Relaxed structures from a DFT study of B on Si's site at the C core of the basal 90° Shockley partial in SiC (P63mc)

They can include metastable forms and reference structures, such as a clean host or a free molecule. Learned potentials proposed many of the starting structures, and made any amorphous part.

The defect in the dipole's cell (BC448Si447, charge -1), relaxed in r2SCAN:
896
Lattice="19.5304 -20.1947 -1.4829 17.7455 20.1947 1.5496 0 0 12.3107" pbc="T T T"
C 7.037 -2.978 -0.101
Si 5.357 -2.256 -0.113
C 19.104 -17.97 -0.037
Si 20.904 -17.347 -0.037
C 20.984 -15.451 -0.012
C 15.689 -15.424 -0.016
Si 17.463 -14.801 -0.01
Si 22.778 -14.829 -0.005
C 17.498 -12.907 0.012
C 22.814 -12.922 0.022
Si 15.735 -12.273 0.014
Si 21.041 -12.286 0.02
Si 26.39 -12.317 0.045
C 10.428 -10.415 0.024
C 15.734 -10.395 0.033
C 21.051 -10.391 0.04
Si 13.959 -9.773 0.032
Si 19.27 -9.759 0.041
Si 24.619 -9.749 0.049
C 8.648 -7.949 0.005
C 13.936 -7.896 0.049
Si 10.418 -7.344 0.033
C 31.814 -5.317 0.026
Si 6.947 -4.847 -0.039
Si 28.179 -4.576 0.036
C 33.738 -2.812 -0.009
C 28.169 -2.602 0.001
Si 31.97 -2.15 -0.024
C 26.399 -10.397 0.052
C 19.248 -7.863 0.061
C 24.615 -7.831 0.065
C 29.973 -7.825 0.051
Si 15.69 -7.253 0.06
Si 21.019 -7.23 0.067
Si 26.398 -7.178 0.066
C 10.408 -5.498 0.054
C 15.638 -5.372 0.084
C 20.965 -5.338 0.089
C 26.383 -5.256 0.081
Si 12.134 -4.809 0.082
Si 17.383 -4.725 0.091
Si 22.734 -4.693 0.096
C 12.083 -2.929 0.134
C 17.267 -2.834 0.114
C 22.617 -2.799 0.126
Si 10.316 -2.414 0.11
Si 15.461 -2.219 0.118
Si 20.787 -2.187 0.12
Si 26.223 -2.075 0.133
C 20.574 -0.303 0.14
Si 18.766 0.322 0.13
C 15.252 -0.333 0.153
Si 13.421 0.275 0.196
Si 24.045 0.369 0.196
C 25.841 -0.22 0.301
C 9.899 -0.577 0.449
C 8.312 -0.56 1.101
C 29.622 -0.195 1.302
C 4.449 -2.875 1.442
Si 7.9 -2.394 1.435
Si 2.725 -2.215 1.446
C 2.936 -0.319 1.408
Si 4.768 0.288 1.36
Si 31.413 0.386 1.423
C 4.941 2.182 1.427
Si 6.783 2.76 1.434
Si 18.247 -17.333 1.504
C 23.658 -15.472 1.529
C 18.328 -15.441 1.525
Si 14.833 -14.775 1.527
Si 20.111 -14.812 1.53
C 14.856 -12.893 1.549
Si 7.769 -7.346 1.537
C 7.781 -5.494 1.52
C 31 -2.759 1.528
Si 34.674 -2.186 1.523
Si 29.209 -2.051 1.499
C 34.882 -0.291 1.486
Si 36.687 0.333 1.498
C 31.587 2.275 1.497
Si 33.361 2.882 1.51
Si 28.166 3.021 1.525
C 6.821 4.673 1.492
C 28.179 4.868 1.54
Si 29.948 5.452 1.538
Si 10.43 10.437 1.543
C 15.801 12.309 1.529
C 21.103 12.284 1.533
Si 17.587 12.932 1.526
Si 22.877 12.891 1.534
Si 12.243 12.974 1.528
C 17.647 14.825 1.504
C 22.915 14.766 1.509
Si 14.102 15.485 1.502
Si 19.441 15.453 1.499
C 19.559 17.349 1.468
Si 17.817 17.995 1.468
C 20.15 -12.913 1.554
C 25.488 -12.946 1.576
Si 13.09 -12.268 1.55
Si 18.382 -12.281 1.555
Si 23.713 -12.296 1.566
C 13.086 -10.403 1.567
C 18.386 -10.393 1.575
C 23.724 -10.389 1.583
Si 11.311 -9.8 1.565
Si 16.61 -9.761 1.576
Si 21.941 -9.755 1.583
Si 27.291 -9.749 1.594
C 11.298 -7.94 1.575
C 16.584 -7.873 1.596
C 21.926 -7.85 1.602
C 27.296 -7.819 1.601
Si 13.049 -7.291 1.592
Si 18.347 -7.24 1.603
Si 23.705 -7.21 1.607
Si 29.08 -7.171 1.589
C 13.015 -5.421 1.62
C 18.29 -5.353 1.626
C 23.663 -5.31 1.628
C 29.093 -5.236 1.576
Si 9.544 -4.912 1.596
Si 14.745 -4.748 1.629
Si 20.048 -4.713 1.632
Si 30.925 -4.66 1.562
Si 25.443 -4.646 1.631
C 10.51 2.082 1.646
C 21.248 2.229 1.647
C 26.43 2.389 1.639
Si 12.302 2.764 1.647
Si 17.698 2.836 1.641
Si 22.986 2.877 1.646
C 12.237 4.671 1.604
C 17.614 4.726 1.612
C 22.921 4.761 1.611
Si 8.629 5.28 1.559
Si 14.019 5.329 1.604
Si 19.378 5.365 1.608
Si 24.663 5.432 1.596
C 8.636 7.217 1.554
C 13.992 7.239 1.579
C 19.34 7.258 1.583
C 24.643 7.301 1.578
C 29.954 7.32 1.558
Si 12.204 7.861 1.569
Si 17.559 7.879 1.579
Si 22.87 7.896 1.579
Si 28.179 7.924 1.562
C 12.207 9.777 1.55
C 17.551 9.771 1.557
C 22.858 9.767 1.562
Si 15.777 10.407 1.55
Si 21.091 10.399 1.556
Si 26.398 10.385 1.565
C 9.565 -3.085 1.651
C 14.647 -2.857 1.663
C 19.928 -2.82 1.656
C 25.349 -2.746 1.669
Si 12.859 -2.259 1.678
Si 18.115 -2.201 1.655
Si 23.483 -2.157 1.67
C 17.918 -0.316 1.671
C 23.217 -0.279 1.722
Si 16.101 0.307 1.683
Si 21.416 0.338 1.683
C 15.937 2.201 1.651
C 12.577 -0.376 1.765
Si 10.704 0.178 1.887
Si 26.623 0.544 1.883
Si 7.5 0.202 2.743
Si 28.833 0.548 2.805
C 5.623 -0.36 2.873
C 19.104 -17.97 3.04
Si 20.904 -17.347 3.04
Si 6.942 -4.85 3.045
C 7.02 -2.978 2.994
Si 5.344 -2.255 2.973
C 32.239 -0.263 2.976
Si 2.079 0.319 2.956
Si 34.038 0.349 3.02
C 7.687 2.103 2.966
C 2.243 2.212 2.979
C 34.206 2.239 3.046
C 29.009 2.394 3.042
Si 4.06 2.823 2.974
Si 30.768 2.944 3.043
Si 5.933 5.329 3.032
C 14.978 14.841 3.044
C 20.294 14.808 3.043
Si 22.079 15.424 3.039
Si 16.783 15.465 3.039
C 16.899 17.363 3.013
C 20.984 -15.451 3.065
C 15.689 -15.424 3.062
Si 17.463 -14.801 3.068
Si 22.778 -14.829 3.072
C 17.498 -12.907 3.09
C 22.814 -12.922 3.099
Si 15.735 -12.273 3.091
Si 21.041 -12.286 3.098
Si 26.389 -12.317 3.123
C 10.428 -10.413 3.102
C 15.734 -10.395 3.111
C 21.05 -10.391 3.118
C 26.399 -10.397 3.129
Si 13.96 -9.774 3.111
Si 19.27 -9.758 3.119
Si 24.619 -9.749 3.127
C 8.647 -7.95 3.083
C 13.937 -7.897 3.13
C 19.247 -7.862 3.139
C 24.615 -7.831 3.143
C 29.973 -7.825 3.129
Si 10.419 -7.349 3.116
Si 15.691 -7.255 3.139
Si 21.018 -7.23 3.145
Si 26.398 -7.178 3.144
C 10.41 -5.503 3.14
C 31.814 -5.317 3.104
Si 28.179 -4.576 3.114
C 33.738 -2.812 3.068
C 28.169 -2.602 3.079
Si 31.97 -2.15 3.053
Si 9.548 2.686 3.139
C 9.529 4.624 3.118
C 14.935 4.709 3.149
C 25.546 4.832 3.136
C 30.812 4.817 3.071
Si 11.32 5.293 3.133
Si 16.708 5.352 3.145
Si 22.03 5.382 3.146
Si 27.3 5.468 3.091
C 11.311 7.219 3.11
C 16.671 7.252 3.121
C 21.996 7.268 3.122
C 27.295 7.327 3.1
Si 9.531 7.862 3.094
Si 14.884 7.871 3.115
Si 20.22 7.884 3.119
Si 25.52 7.915 3.112
C 9.537 9.788 3.083
C 14.883 9.772 3.093
C 20.209 9.768 3.098
C 25.512 9.774 3.106
Si 13.105 10.415 3.086
Si 18.44 10.404 3.092
Si 23.739 10.389 3.098
C 13.128 12.328 3.069
C 18.46 12.3 3.069
C 23.74 12.26 3.079
Si 14.922 12.944 3.065
Si 20.238 12.92 3.067
C 15.64 -5.373 3.165
C 20.964 -5.338 3.167
C 26.383 -5.256 3.159
Si 12.136 -4.814 3.164
Si 17.385 -4.726 3.17
Si 22.733 -4.693 3.174
C 12.083 -2.932 3.212
C 17.272 -2.834 3.195
C 22.617 -2.799 3.204
Si 10.319 -2.409 3.234
Si 15.473 -2.219 3.205
Si 20.786 -2.187 3.199
Si 26.223 -2.075 3.21
C 15.253 -0.333 3.232
C 20.574 -0.304 3.218
Si 18.765 0.322 3.208
C 13.245 2.17 3.2
C 18.604 2.215 3.184
C 23.866 2.26 3.191
Si 15.016 2.815 3.185
Si 20.355 2.851 3.181
Si 25.569 2.971 3.175
C 20.275 4.737 3.152
Si 13.423 0.276 3.278
Si 24.045 0.369 3.274
C 25.841 -0.22 3.379
C 9.899 -0.574 3.529
C 8.311 -0.558 4.178
C 29.622 -0.195 4.38
Si 4.766 0.29 4.441
C 4.447 -2.874 4.527
Si 7.899 -2.392 4.527
Si 2.724 -2.214 4.528
C 2.935 -0.318 4.487
Si 31.413 0.386 4.501
C 4.94 2.183 4.505
Si 6.782 2.763 4.514
C 19.562 17.35 4.545
Si 17.818 17.995 4.545
C 18.01 19.891 4.518
Si 18.247 -17.333 4.582
C 23.658 -15.472 4.607
C 18.328 -15.441 4.603
Si 14.833 -14.775 4.604
Si 20.111 -14.812 4.608
C 14.856 -12.893 4.627
C 20.15 -12.913 4.632
Si 13.09 -12.268 4.629
Si 18.382 -12.281 4.633
Si 23.713 -12.296 4.644
C 13.086 -10.403 4.646
Si 11.311 -9.8 4.645
Si 7.769 -7.345 4.617
C 7.781 -5.492 4.601
Si 30.925 -4.66 4.64
C 31 -2.759 4.606
Si 34.674 -2.186 4.6
Si 29.209 -2.051 4.577
C 34.882 -0.291 4.564
Si 36.688 0.333 4.575
C 31.587 2.275 4.574
Si 33.361 2.882 4.587
Si 28.166 3.021 4.602
C 6.821 4.675 4.571
C 28.179 4.869 4.618
Si 8.629 5.281 4.639
Si 29.948 5.453 4.616
C 8.636 7.218 4.633
C 29.954 7.321 4.636
Si 12.204 7.862 4.648
Si 28.18 7.925 4.64
C 12.207 9.777 4.628
C 17.552 9.771 4.635
C 22.857 9.767 4.64
Si 10.43 10.437 4.621
Si 15.777 10.407 4.628
Si 21.091 10.398 4.633
Si 26.397 10.384 4.644
C 15.802 12.31 4.607
C 21.102 12.284 4.611
Si 17.588 12.932 4.604
Si 22.875 12.89 4.612
Si 12.243 12.974 4.605
C 17.648 14.825 4.582
C 22.912 14.765 4.588
Si 14.102 15.485 4.579
Si 19.442 15.453 4.577
C 25.488 -12.946 4.654
C 18.386 -10.393 4.653
C 23.724 -10.389 4.661
Si 16.61 -9.761 4.654
Si 21.941 -9.754 4.661
Si 27.291 -9.748 4.672
C 11.298 -7.94 4.657
C 16.584 -7.873 4.675
C 21.926 -7.85 4.68
C 27.296 -7.819 4.679
Si 13.049 -7.291 4.672
Si 18.347 -7.24 4.681
Si 23.705 -7.21 4.685
Si 29.08 -7.171 4.667
C 13.015 -5.421 4.7
C 18.29 -5.354 4.705
C 23.663 -5.31 4.706
C 29.093 -5.236 4.654
Si 9.545 -4.91 4.686
Si 14.745 -4.749 4.71
Si 20.048 -4.713 4.711
Si 25.443 -4.646 4.709
C 14.646 -2.858 4.742
C 19.928 -2.82 4.736
C 25.349 -2.746 4.746
Si 18.115 -2.202 4.737
Si 23.483 -2.157 4.747
C 17.918 -0.316 4.749
C 10.51 2.081 4.726
C 15.937 2.201 4.729
C 21.248 2.229 4.725
C 26.431 2.389 4.716
Si 12.302 2.763 4.726
Si 17.698 2.836 4.719
Si 22.986 2.877 4.724
C 12.236 4.671 4.682
C 17.614 4.726 4.69
C 22.921 4.761 4.689
Si 14.019 5.328 4.682
Si 19.378 5.365 4.686
Si 24.663 5.432 4.674
C 13.992 7.239 4.656
C 19.34 7.258 4.661
C 24.643 7.301 4.655
Si 17.559 7.879 4.656
Si 22.87 7.896 4.657
C 9.564 -3.084 4.757
Si 12.858 -2.26 4.766
C 12.577 -0.377 4.843
C 23.217 -0.279 4.799
Si 16.101 0.306 4.763
Si 21.416 0.338 4.761
Si 10.702 0.176 4.977
Si 26.623 0.544 4.961
Si 7.5 0.202 5.827
Si 28.833 0.548 5.883
C 5.624 -0.36 5.952
Si 2.079 0.32 6.035
C 7.686 2.104 6.044
C 19.104 -17.97 6.118
Si 20.904 -17.347 6.118
C 20.984 -15.451 6.143
C 15.689 -15.424 6.139
Si 17.463 -14.801 6.145
Si 6.945 -4.845 6.129
C 7.03 -2.974 6.086
C 33.738 -2.812 6.146
Si 5.351 -2.255 6.058
Si 31.97 -2.15 6.131
C 32.239 -0.263 6.053
Si 34.038 0.349 6.098
C 2.242 2.213 6.057
C 34.206 2.239 6.124
C 29.009 2.394 6.119
Si 4.059 2.824 6.052
Si 30.768 2.944 6.121
C 30.812 4.817 6.149
Si 5.932 5.329 6.111
C 13.128 12.328 6.147
C 18.46 12.3 6.147
Si 14.922 12.944 6.143
Si 20.238 12.92 6.146
C 14.978 14.841 6.122
C 20.294 14.808 6.122
Si 22.079 15.424 6.119
Si 16.783 15.465 6.117
C 16.899 17.363 6.09
Si 22.778 -14.828 6.15
C 17.498 -12.907 6.168
C 22.814 -12.922 6.177
Si 15.735 -12.273 6.169
Si 21.041 -12.286 6.175
Si 26.389 -12.317 6.201
C 10.428 -10.415 6.179
C 15.734 -10.395 6.189
C 21.05 -10.391 6.195
C 26.399 -10.397 6.207
Si 13.959 -9.773 6.19
Si 19.27 -9.759 6.196
Si 24.619 -9.749 6.204
C 8.648 -7.949 6.162
C 13.936 -7.895 6.21
C 19.248 -7.863 6.217
C 24.614 -7.831 6.22
C 29.973 -7.825 6.207
Si 10.418 -7.343 6.199
Si 15.69 -7.254 6.218
Si 21.019 -7.23 6.222
Si 26.398 -7.178 6.222
C 10.407 -5.497 6.227
C 15.638 -5.372 6.245
C 20.965 -5.339 6.244
C 26.383 -5.256 6.236
C 31.814 -5.317 6.182
Si 12.133 -4.809 6.246
Si 17.383 -4.725 6.25
Si 28.179 -4.576 6.191
C 28.169 -2.602 6.156
Si 9.549 2.679 6.223
C 9.528 4.622 6.197
C 14.935 4.709 6.227
C 20.276 4.737 6.229
C 25.546 4.832 6.214
Si 11.319 5.291 6.212
Si 16.708 5.352 6.223
Si 22.03 5.382 6.223
Si 27.3 5.468 6.168
C 11.31 7.218 6.188
C 16.671 7.251 6.199
C 21.996 7.268 6.2
C 27.295 7.327 6.177
Si 9.531 7.862 6.172
Si 14.884 7.87 6.193
Si 20.22 7.884 6.197
Si 25.52 7.915 6.19
C 9.537 9.788 6.16
C 14.883 9.772 6.171
C 20.209 9.768 6.176
C 25.512 9.774 6.184
Si 13.105 10.415 6.164
Si 18.44 10.404 6.17
Si 23.739 10.389 6.176
C 23.74 12.26 6.157
Si 22.734 -4.693 6.251
C 12.083 -2.93 6.291
C 17.266 -2.834 6.276
C 22.617 -2.799 6.282
Si 15.46 -2.22 6.291
Si 20.787 -2.187 6.277
Si 26.223 -2.075 6.288
C 15.252 -0.334 6.31
C 20.574 -0.303 6.296
Si 18.766 0.322 6.286
C 13.244 2.168 6.277
C 18.604 2.215 6.262
C 23.866 2.26 6.269
Si 15.015 2.814 6.263
Si 20.355 2.851 6.258
Si 25.569 2.971 6.253
Si 10.317 -2.415 6.362
Si 13.421 0.272 6.359
Si 24.045 0.369 6.352
C 25.841 -0.22 6.456
C 9.901 -0.573 6.604
C 8.318 -0.554 7.256
C 29.622 -0.195 7.457
Si 4.769 0.29 7.521
C 4.441 -2.874 7.603
Si 7.936 -2.395 7.626
Si 2.721 -2.214 7.604
C 2.935 -0.318 7.565
C 34.882 -0.292 7.642
Si 31.413 0.386 7.578
C 4.94 2.183 7.583
Si 6.782 2.762 7.593
C 6.821 4.675 7.648
C 19.559 17.35 7.623
Si 17.816 17.995 7.623
C 18.01 19.892 7.596
Si 18.246 -17.333 7.66
C 23.657 -15.472 7.685
C 18.328 -15.441 7.681
Si 14.833 -14.775 7.682
Si 20.111 -14.812 7.686
C 14.856 -12.894 7.704
C 20.15 -12.913 7.709
C 25.488 -12.946 7.732
Si 13.091 -12.269 7.706
Si 18.382 -12.282 7.71
Si 23.713 -12.296 7.722
C 13.087 -10.405 7.724
C 18.386 -10.393 7.731
C 23.724 -10.389 7.739
Si 11.312 -9.802 7.721
Si 16.61 -9.762 7.732
Si 21.941 -9.755 7.739
Si 27.291 -9.748 7.749
C 11.3 -7.945 7.732
Si 7.773 -7.338 7.695
Si 29.08 -7.171 7.745
C 7.788 -5.486 7.679
C 29.093 -5.236 7.732
Si 30.925 -4.66 7.718
C 31 -2.759 7.683
Si 34.673 -2.186 7.678
Si 29.209 -2.051 7.655
Si 36.687 0.333 7.653
C 31.587 2.275 7.652
Si 33.361 2.882 7.665
Si 28.166 3.021 7.68
C 28.179 4.868 7.696
Si 8.628 5.282 7.716
Si 29.948 5.452 7.693
C 8.636 7.218 7.71
C 13.991 7.237 7.734
C 19.34 7.258 7.739
C 24.643 7.301 7.733
C 29.954 7.32 7.714
Si 12.203 7.861 7.725
Si 17.559 7.879 7.734
Si 22.87 7.896 7.735
Si 28.179 7.924 7.718
C 12.207 9.777 7.706
C 17.551 9.771 7.712
C 22.858 9.767 7.718
Si 10.43 10.437 7.699
Si 15.777 10.406 7.706
Si 21.091 10.399 7.711
Si 26.398 10.385 7.722
C 15.801 12.309 7.685
C 21.103 12.285 7.689
Si 17.587 12.932 7.682
Si 22.877 12.892 7.691
Si 12.243 12.974 7.683
C 17.647 14.825 7.66
C 22.914 14.766 7.667
Si 14.102 15.485 7.657
Si 19.441 15.453 7.655
C 16.585 -7.874 7.753
C 21.926 -7.85 7.758
C 27.296 -7.819 7.757
Si 13.046 -7.284 7.753
Si 18.347 -7.241 7.759
Si 23.705 -7.21 7.763
C 13.007 -5.413 7.784
C 18.291 -5.354 7.782
C 23.663 -5.31 7.784
Si 9.552 -4.871 7.782
Si 14.737 -4.746 7.791
Si 20.048 -4.713 7.788
Si 25.443 -4.646 7.787
C 14.625 -2.858 7.829
C 19.929 -2.82 7.812
C 25.35 -2.746 7.824
Si 18.116 -2.201 7.814
Si 23.483 -2.157 7.825
C 17.918 -0.315 7.827
Si 16.101 0.307 7.84
Si 21.416 0.338 7.838
C 10.508 2.063 7.808
C 15.937 2.202 7.806
C 21.248 2.229 7.802
C 26.43 2.389 7.794
Si 12.295 2.754 7.804
Si 17.698 2.836 7.796
Si 22.986 2.877 7.801
C 12.235 4.666 7.76
C 17.614 4.726 7.767
C 22.921 4.761 7.766
Si 14.017 5.326 7.759
Si 19.378 5.365 7.763
Si 24.663 5.432 7.752
C 9.607 -3.047 7.924
Si 12.815 -2.264 7.871
C 12.58 -0.377 7.919
C 23.218 -0.279 7.877
Si 26.623 0.544 8.038
Si 10.704 0.127 8.075
Si 7.518 0.197 8.904
C 5.629 -0.359 9.03
Si 28.833 0.548 8.961
C 7.012 -2.979 9.149
Si 5.346 -2.253 9.129
C 32.239 -0.263 9.131
Si 2.079 0.32 9.112
C 7.686 2.103 9.122
C 2.242 2.213 9.135
Si 4.059 2.824 9.13
C 19.104 -17.97 9.196
Si 20.904 -17.347 9.196
C 20.984 -15.451 9.221
C 15.689 -15.425 9.217
Si 17.463 -14.801 9.223
Si 22.778 -14.828 9.228
C 17.498 -12.907 9.245
Si 15.735 -12.273 9.247
C 8.648 -7.953 9.238
Si 6.941 -4.846 9.2
C 33.738 -2.812 9.224
C 28.169 -2.602 9.234
Si 31.97 -2.15 9.209
Si 34.038 0.349 9.175
C 34.206 2.239 9.201
C 29.009 2.394 9.197
Si 30.768 2.944 9.199
C 30.812 4.816 9.226
Si 5.932 5.329 9.189
Si 27.3 5.467 9.246
Si 9.531 7.862 9.25
C 9.537 9.788 9.238
C 14.882 9.771 9.248
Si 13.105 10.415 9.242
Si 18.44 10.404 9.247
C 13.127 12.328 9.224
C 18.46 12.3 9.225
C 23.743 12.262 9.234
Si 14.922 12.944 9.22
Si 20.238 12.92 9.223
C 14.978 14.841 9.199
C 20.293 14.808 9.199
Si 22.077 15.425 9.197
Si 16.782 15.465 9.194
C 16.898 17.363 9.168
C 22.814 -12.922 9.255
Si 21.041 -12.287 9.253
Si 26.389 -12.317 9.278
C 10.428 -10.416 9.257
C 15.734 -10.395 9.266
C 21.051 -10.391 9.273
C 26.399 -10.397 9.285
Si 13.959 -9.773 9.266
Si 19.27 -9.759 9.274
Si 24.619 -9.749 9.282
C 13.937 -7.897 9.285
C 19.248 -7.863 9.294
C 24.615 -7.831 9.298
C 29.973 -7.825 9.284
Si 10.419 -7.351 9.27
Si 15.69 -7.254 9.294
Si 21.019 -7.23 9.3
Si 26.398 -7.178 9.299
C 10.41 -5.52 9.294
C 15.639 -5.374 9.32
C 20.965 -5.339 9.322
C 26.383 -5.256 9.314
C 31.814 -5.317 9.259
Si 12.103 -4.771 9.322
Si 17.383 -4.725 9.325
Si 22.734 -4.693 9.329
Si 28.179 -4.576 9.269
C 17.269 -2.834 9.35
C 18.604 2.215 9.34
C 23.866 2.26 9.347
Si 9.547 2.68 9.291
Si 15.015 2.814 9.34
Si 20.355 2.851 9.336
Si 25.569 2.971 9.331
C 9.528 4.623 9.272
C 14.935 4.709 9.304
C 20.276 4.738 9.307
C 25.545 4.831 9.291
Si 11.319 5.29 9.288
Si 16.707 5.352 9.301
Si 22.03 5.382 9.301
C 11.31 7.218 9.266
C 16.671 7.251 9.276
C 21.996 7.268 9.277
C 27.295 7.326 9.255
Si 14.884 7.87 9.27
Si 20.22 7.884 9.274
Si 25.52 7.915 9.268
C 20.209 9.768 9.254
C 25.512 9.773 9.261
Si 23.741 10.391 9.254
C 11.948 -2.89 9.374
C 22.618 -2.799 9.359
B 10.319 -2.409 9.423
Si 15.464 -2.219 9.36
Si 20.787 -2.187 9.354
Si 26.223 -2.075 9.366
C 15.254 -0.332 9.387
C 20.575 -0.303 9.373
Si 13.421 0.272 9.433
Si 18.766 0.322 9.364
Si 24.045 0.369 9.429
C 13.246 2.168 9.354
C 25.841 -0.22 9.534
C 9.946 -0.701 9.676
C 8.336 -0.573 10.326
C 29.622 -0.195 10.535
Si 7.945 -2.399 10.643
C 2.935 -0.318 10.642
Si 4.769 0.289 10.595
Si 18.246 -17.333 10.737
C 4.442 -2.875 10.679
Si 2.722 -2.214 10.682
Si 29.209 -2.051 10.732
C 34.882 -0.291 10.719
Si 36.687 0.333 10.731
Si 31.413 0.386 10.656
C 4.94 2.183 10.661
C 31.587 2.275 10.73
Si 6.783 2.761 10.669
Si 33.361 2.882 10.743
C 6.821 4.674 10.726
C 17.647 14.825 10.737
C 22.911 14.764 10.744
Si 14.101 15.485 10.735
Si 19.44 15.453 10.733
C 19.558 17.35 10.701
Si 17.816 17.995 10.701
C 18.009 19.892 10.674
C 23.658 -15.472 10.763
C 18.328 -15.441 10.758
Si 14.833 -14.775 10.76
Si 20.111 -14.812 10.763
C 14.856 -12.894 10.782
C 20.15 -12.913 10.787
C 25.488 -12.946 10.809
Si 13.09 -12.269 10.783
Si 18.382 -12.282 10.788
Si 23.713 -12.296 10.8
C 13.087 -10.405 10.801
C 18.386 -10.393 10.808
C 23.724 -10.389 10.816
Si 11.312 -9.802 10.799
Si 16.61 -9.762 10.809
Si 21.941 -9.755 10.816
Si 27.291 -9.749 10.827
C 11.3 -7.945 10.81
C 16.585 -7.874 10.83
C 21.926 -7.85 10.835
C 27.296 -7.819 10.834
Si 7.773 -7.339 10.769
Si 13.046 -7.284 10.822
Si 18.347 -7.241 10.836
Si 23.705 -7.21 10.84
Si 29.08 -7.171 10.822
C 7.789 -5.487 10.751
C 13.008 -5.414 10.847
C 29.093 -5.236 10.809
Si 9.556 -4.878 10.811
Si 30.925 -4.66 10.795
C 9.624 -3.051 10.795
C 31 -2.759 10.761
Si 34.673 -2.186 10.756
Si 28.166 3.021 10.758
C 12.234 4.666 10.837
C 17.614 4.726 10.845
C 22.921 4.761 10.844
C 28.179 4.868 10.773
Si 8.629 5.281 10.792
Si 14.017 5.326 10.837
Si 19.378 5.365 10.841
Si 24.663 5.432 10.829
Si 29.948 5.452 10.771
C 8.636 7.218 10.788
C 13.991 7.237 10.812
C 19.34 7.258 10.817
C 24.643 7.301 10.811
C 29.954 7.32 10.792
Si 12.203 7.861 10.802
Si 17.559 7.879 10.812
Si 22.87 7.897 10.812
Si 28.179 7.924 10.795
C 12.207 9.777 10.783
C 17.551 9.771 10.79
C 22.858 9.768 10.795
Si 10.43 10.437 10.776
Si 15.777 10.406 10.783
Si 21.091 10.399 10.789
Si 26.397 10.384 10.799
C 15.801 12.309 10.762
C 21.102 12.284 10.766
Si 17.587 12.932 10.76
Si 22.876 12.891 10.768
Si 12.243 12.974 10.761
C 18.291 -5.354 10.859
C 23.663 -5.31 10.861
Si 14.737 -4.745 10.86
Si 20.048 -4.713 10.865
Si 25.443 -4.646 10.864
C 14.627 -2.857 10.888
C 19.929 -2.82 10.89
C 25.35 -2.746 10.902
Si 12.818 -2.261 10.887
Si 18.116 -2.201 10.889
Si 23.483 -2.157 10.903
C 17.918 -0.315 10.904
Si 16.101 0.307 10.916
Si 21.416 0.338 10.916
C 10.504 2.065 10.871
C 15.937 2.202 10.884
C 21.248 2.229 10.88
C 26.43 2.389 10.872
Si 12.297 2.755 10.878
Si 17.698 2.836 10.874
Si 22.986 2.877 10.879
C 12.578 -0.374 10.999
C 23.218 -0.279 10.955
Si 10.694 0.146 11.097
Si 26.623 0.544 11.116
Si 7.511 0.19 11.965
Si 28.833 0.548 12.038
C 5.627 -0.362 12.104
C 32.239 -0.263 12.209
Si 2.079 0.32 12.189
C 7.688 2.097 12.197
C 2.242 2.212 12.213
Si 4.06 2.823 12.207
C 16.898 17.363 12.246
Si 34.038 0.349 12.253
C 34.206 2.239 12.279
C 29.009 2.394 12.275
Si 30.768 2.944 12.276
C 9.529 4.62 12.349
C 30.812 4.816 12.304
Si 5.932 5.329 12.266
Si 27.3 5.467 12.324
C 11.31 7.218 12.343
C 27.295 7.326 12.333
Si 9.531 7.862 12.327
Si 14.884 7.87 12.347
Si 25.52 7.915 12.346
C 9.537 9.788 12.316
C 14.883 9.771 12.326
C 20.209 9.768 12.331
C 25.512 9.773 12.339
Si 13.105 10.415 12.319
Si 18.44 10.404 12.325
Si 23.741 10.39 12.331
C 13.128 12.328 12.302
C 18.46 12.3 12.302
C 23.743 12.262 12.312
Si 14.922 12.944 12.298
Si 20.238 12.92 12.3
C 14.978 14.841 12.277
C 20.293 14.808 12.277
Si 22.077 15.424 12.273
Si 16.782 15.465 12.272
C 13.244 2.17 12.432
C 18.604 2.215 12.417
C 23.866 2.26 12.424
Si 9.547 2.677 12.365
Si 15.015 2.815 12.417
Si 20.355 2.851 12.414
Si 25.569 2.97 12.408
C 14.935 4.709 12.382
C 20.276 4.737 12.385
C 25.545 4.831 12.369
Si 11.319 5.29 12.365
Si 16.708 5.352 12.378
Si 22.03 5.382 12.379
C 16.671 7.252 12.354
C 21.996 7.268 12.355
Si 20.22 7.884 12.352
C 18.01 19.891 13.752
